## SrIr₂In₂ (100) surface [P4/nmm], 9.0 Å slab
TASK results
density of electronic states g(E) within roughly 0.2 eV on either side of the Fermi level: 0.519 states/eV per atom

## V4InC2As [P-6m2], (11-20) surface, 7.6 Å film
rev-vdW-DF2 results
density of electronic states g(E) within roughly 0.2 eV on either side of the Fermi level: 0.879 states/eV per atom

## Ba₈AuIn₂ (001) surface [C2/m], 7.6 Å slab
r2SCAN+SOC results
density of electronic states g(E) within roughly 0.2 eV on either side of the Fermi level: 1.120 states/eV per atom

## AuZnGe [F-43m], (110) surface, 10.7 Å film
optB88-vdW results
density of electronic states g(E) within roughly 0.2 eV on either side of the Fermi level: 0.273 states/eV per atom

## V₈Co (110) surface [I4/mmm], 6.2 Å slab
r2SCAN meta-GGA results
density of electronic states g(E) within roughly 0.2 eV on either side of the Fermi level: 1.326 states/eV per atom

## LaPdSn2 [Cmcm]
optB88-vdW results
density of electronic states g(E) within roughly 0.2 eV on either side of the Fermi level: 0.458 states/eV per atom

## Fe₅Pt₂PdNi₂ [P4/mmm]
GGA-PBEsol results
density of electronic states g(E) within roughly 0.2 eV on either side of the Fermi level: 0.698 states/eV per atom
spin polarization P close to the Fermi level: -49.88 %
shear modulus (VRH average): 105.6 GPa
E_VRH: 272.9 GPa
elastic modulus C11: 420.2 GPa
elastic modulus C12: 82.90 GPa

## Au6CuSn12 [R-3], (11-20) surface, 12.1 Å film
r2SCAN meta-GGA results
density of electronic states g(E) within roughly 0.2 eV on either side of the Fermi level: 0.434 states/eV per atom

## Zr₃Ta₂C₅ [C2/m]
HSEsol results
density of electronic states g(E) within roughly 0.2 eV on either side of the Fermi level: 0.197 states/eV per atom

## BaAgBi [P-6m2]
HSE06 hybrid DFT results
density of electronic states g(E) within roughly 0.2 eV on either side of the Fermi level: 0.020 states/eV per atom

## HfAuCuZn (110) surface [F4̄3m], 4.5 Å slab
DFT-LDA results
density of electronic states g(E) within roughly 0.2 eV on either side of the Fermi level: 0.627 states/eV per atom

## Ta₂Rh₃ (010) surface [Fdd2], 6.6 Å slab
r2SCAN meta-GGA results
density of electronic states g(E) within roughly 0.2 eV on either side of the Fermi level: 0.887 states/eV per atom

## Mn₅Co (100) surface [Cmmm], 3.5 Å slab
LDA+SOC results
density of electronic states g(E) within roughly 0.2 eV on either side of the Fermi level: 1.762 states/eV per atom
largest atomic spin magnetic moment: 3.598 Bohr magnetons
largest absolute orbital contribution to an atom's magnetic moment: 0.015 Bohr magnetons

## TaW₂MoN₄ (112̄0) surface [P6̄m2], 5.7 Å slab
AM05 results
density of electronic states g(E) within roughly 0.2 eV on either side of the Fermi level: 0.493 states/eV per atom

## Ti3Zn2Ga [P4/mmm]
HISS+SOC results
density of electronic states g(E) within roughly 0.2 eV on either side of the Fermi level: 0.622 states/eV per atom

## Y₃PS₂ (112̄0) surface [P3̄m1], 7.8 Å slab
r2SCAN meta-GGA results
density of electronic states g(E) within roughly 0.2 eV on either side of the Fermi level: 0.506 states/eV per atom

## Ta₈Co [I4/mmm]
HISS results
density of electronic states g(E) within roughly 0.2 eV on either side of the Fermi level: 0.722 states/eV per atom

## Y₃C₂ (112̄0) surface [R3̄m], 9.0 Å slab
HSE06 hybrid DFT results
density of electronic states g(E) within roughly 0.2 eV on either side of the Fermi level: 0.238 states/eV per atom

## U2N2Te [I4/mmm]
SCAN+rVV10 results
density of electronic states g(E) within roughly 0.2 eV on either side of the Fermi level: 1.105 states/eV per atom
spin polarization P close to the Fermi level: 99.99 %
largest atomic spin magnetic moment: 1.947 Bohr magnetons

## Pd₃CuGa₂ (010) surface [Ibam], 13.1 Å slab
HSE06 hybrid DFT results
density of electronic states g(E) within roughly 0.2 eV on either side of the Fermi level: 0.235 states/eV per atom

## Fe₂Pd₈Sb (110) surface [C2/m], 7.6 Å slab
HSE06 hybrid DFT results
density of electronic states g(E) within roughly 0.2 eV on either side of the Fermi level: 0.278 states/eV per atom
spin polarization P close to the Fermi level: -18.03 %
largest atomic spin magnetic moment: 3.596 Bohr magnetons

## CaAuAs, (11-20) film, about 11 Å thick (on the ordered crystal's own axes)
HSE06 hybrid DFT results
density of electronic states g(E) within roughly 0.2 eV on either side of the Fermi level: 0.204 states/eV per atom

## TaCo₅Al₄ (101) surface [P4/mmm], 8.2 Å slab
optB86b-vdW results
density of electronic states g(E) within roughly 0.2 eV on either side of the Fermi level: 0.867 states/eV per atom
spin polarization P close to the Fermi level: -14.91 %
largest atomic spin magnetic moment: 1.424 Bohr magnetons

## EuNiGe₃ (100) surface [I4mm], 6.4 Å slab
GGA-PBEsol results
density of electronic states g(E) within roughly 0.2 eV on either side of the Fermi level: 1.069 states/eV per atom
spin polarization P close to the Fermi level: 56.76 %
largest atomic spin magnetic moment: 6.757 Bohr magnetons